First-principles data

amorphous In-Zn-O with In:Zn = 2:1, In atom (bonded to 5 O; 3.56 Å from the defect) at an O vacancy holding one H (charge +1; as H on metal; the missing O was bonded to 4 In; nearest metals In at 2.1 Å, In at 2.2 Å, In at 2.6 Å, In at 3.0 Å and In at 3.5 Å) / r²SCAN (remark: not checked against measurements; a learned potential made the glass; without the cell's charged background, about 0.2 eV higher per unit of positive charge; with the core hole its sign may differ) / initial-state In 1s binding-energy shift (relative to its element's mean in the defect-free film): 0.32 eV / initial-state In 1s binding-energy shift (relative to the same atom without the defect): 0.19 eV
gas-phase reaction CrO2Cl2 + NH3 → CrO2Cl(NH2) + HCl / r2SCAN-D4//PBE0-D3(BJ) (remark: not checked against measurements; the barrier from the reactants' complex may be much higher) / activation enthalpy at 298 K (one step, from separated reactants): 62.2 kJ/mol
OH* → H* + O* on Ni(111) / optB88-vdW//rev-vdW-DF2 (remark: not checked against measurements) / reaction energy (each species adsorbed separately): -0.19 eV
V_O with added Cl near the a-Al2O3/a-InGaZnO4 interface, 5.1 Å into the a-Al2O3 from interface 1 / HISS (remark: one site in one model; a nearby site is lower; a lower state of another sort isn't counted; a lower structure may be missing; not checked against measurements) / binding energy (positive if bound) relative to a free Cl atom (Fermi level at the VBM of amorphous InGaZnO4): -0.09 eV / binding energy (positive if bound) relative to a free Cl atom (Fermi level at mid-gap of amorphous InGaZnO4): 1.68 eV / binding energy (positive if bound) relative to a free Cl atom (Fermi level at the CBM of amorphous InGaZnO4): 3.46 eV
rutile GeO2 (space group P4_2/mnm, no. 136), N_O, charge +2, spin 1/2, about C1 symmetry, nucleus: Ge with 5 O at 1.83 to 1.91 Å and 1 N at 2.04 Å, 2.04 Å from the atom with the most spin / r2SCAN on HSE06 geometries (remark: this charge is never the stable one) / quadrupole coupling eQVzz/h of ⁷³Ge: 13.4 MHz / net spin on the atom (in its Voronoi cell): -0.005 electrons
the aqueous cleavage of the In-Sb bond of InCl2(H2O)-SbH2 (a cluster model of InSb) by H3PO4, 3 further explicit waters, etchant at 1 mol/L, a path on which the metal first binds the new group / PBE0-D3(BJ)/SMD//B3LYP-D4 (remark: this method missed its lab check; the change with temperature is unreliable; the metal has fewer neighbors than in many solids, so may react far more easily than its film; the metal may hold too few waters; ωB97M-V's barriers on metals are below measured ones) / log10 of the Eyring rate per bond in s⁻¹ (80 °C, 1 mol/L of etchant): -2.1 / log10 of the Eyring rate per bond in s⁻¹ (160 °C, 1 mol/L of etchant): -0.7
the gas-phase dissociative electron attachment e⁻ + SnH(OMe)2 → Sn(OMe)2⁻ + H / PBE0-D3(BJ)//ωB97X-D3(BJ) (remark: not checked against measurements) / thermochemical threshold energy at 0 K: 0.19 eV
interstitial O near the interface of amorphous SiO2 on amorphous InGaZnO4 (model 2), interface 2, 1.1 Å inside the a-InGaZnO4, the +2 charge state binding to 2 In and 1 Zn, the -2 state to 2 In and 1 Zn / r²SCAN (remark: one site in one model; the defect moves or rebonds away from this site; not converged with the cell's size; the same calculation in HSE06 missed its lab check) / effective correlation energy U (charge 0): 1.20 eV / effective correlation energy U (charge -1): -0.99 eV